Simulation summary

## Sr2In3 (Fdd2), (100) surface, 5.6 Å film
r2SCAN meta-GGA results
mean nearest-neighbour distance: 3.105 angstrom
slab thickness d between the centres of the outermost atoms: 4.464 angstrom
minimum interatomic distance: 2.889 angstrom

## HfGeSe (P4/nmm), (100) surface, 11.1 Å film
r2SCAN meta-GGA results
mean nearest-neighbour distance: 2.680 angstrom
slab thickness d between the centres of the outermost atoms: 9.531 angstrom
minimum interatomic distance: 2.603 angstrom